Calculated properties

Calculations on a Si vacancy with added H near the interface of HfO2 on Si(001) (3.1 Å into the Si from interface 1, the upper (001) face of Si against HfO2) with TASK (remark: one site in one model; the passivant doesn't stay bonded at the defect; includes a wider rearrangement of the stack; the defect moves or rebonds away from this site; its depth differs with its charge; the same calculation in HSE06 missed its lab check) yield a transition level above valence band of Si (+2/+1) of 0.58 eV, a transition level above valence band of Si (+2/0) of 0.37 eV and a transition level above valence band of Si (+1/-1) of 0.39 eV.

Calculations on an O vacancy with added 2 H near the interface of La-doped HfO2/SiO2 on Si(001) (depth 0.2 Å in the amorphous HfO2, from interface 2 (the first interface between SiO2 and HfO2)) with r2SCAN meta-GGA (remark: one site in one model; one charge is only metastable; the passivant doesn't stay bonded at the defect; its depth differs with its charge; the same calculation in HSE06 missed its lab check) yield a transition level above valence band of Si (+4/+3) of 1.48 eV and a transition level above valence band of Si (+3/+2) of -1.40 eV.

With HSE06 hybrid DFT, we obtain for a Si vacancy with added H near the interface of SiO2 on Si(001) (model 3) (3.4 Å deep in Si, measured from interface 1) (remark: one site in one model; includes a wider rearrangement of the stack; its rebonding leaves an atom further out short of a bond; this method missed its lab check) a transition level above valence band of Si (+1/0) of 0.23 eV and a transition level above valence band of Si (0/-1) of 0.73 eV.

With TASK, we obtain for interstitial H near the interfaces of the ZrO2/SiO2 stack on Si(001) (2.0 Å into amorphous ZrO2 from interface 3 (the second SiO2/ZrO2 interface), bonded to 1 O at charge +1 and to 2 Zr at charge -1) (remark: one site in one model; not converged with the cell's size; its depth differs with its charge; the same calculation in HSE06 missed its lab check) a transition level above valence band of Si (+1/-1) of 0.09 eV.

Calculations on an O vacancy near an interface of the Hf0.5Zr0.5O2/SiO2/Si(001) stack (2.7 Å into the amorphous Hf0.5Zr0.5O2 from interface 2, the first interface of SiO2 with Hf0.5Zr0.5O2, at a site bonded to 1 Hf + 2 Zr) with HISS (remark: one site in one model; a metastable level in HSE06; the same calculation in HSE06 missed its lab check) yield a transition level above valence band of Si (+1/0) of 1.02 eV.

Calculations on a Si monovacancy near the interface between Si2N2O and Si(001) (9.0 Å deep on the Si side of interface 2, 4 Si bonds at the site) with r2SCAN meta-GGA (remark: one site in one model; the defect moves or rebonds away from this site; the same calculation in HSE06 missed its lab check) yield a transition level above valence band of Si (-1/-2) of 0.71 eV.

With HISS, we obtain for an O vacancy with added 2 F near the interface of Si4O5N2 on Si(001) (0.3 Å into the amorphous Si4O5N2 from interface 1) (remark: one site in one model; one charge is only metastable; its depth differs with its charge; the same calculation in HSE06 missed its lab check) a transition level above valence band of Si (+2/+1) of -0.20 eV, a transition level above valence band of Si (+2/0) of -0.62 eV and a transition level above valence band of Si (+1/0) of -1.04 eV.